crystal	symmetry	system	method	result
3R beta-CuCNS	R3m, rhombohedral	Cu-site Co (CoCu), 25% Co doping	WC	net μ_spin per cell 2 Bohr magnetons; max. atomic spin moment ms 1.563 Bohr magnetons
Cu3Au-type TiIr3	-	-	DFT-PBEsol	enthalpy of formation -0.73 eV per atom
Zr4MoIr3	I4/mmm, tetragonal	neutral vacant Zr site (VZr), 32-atom supercell, elemental reference states	PET-OMat-S (machine-learned potential)	defect formation enthalpy ΔHf 3.56 eV
SnGeSe4	P1, triclinic	Se-site Sb (SbSe) (site 3 of 4), 1/24 substitution	DFT-HSE06	calculated largest gap near EF 0.862 eV; calculated E_gap (HOMO-LUMO) 0.000 eV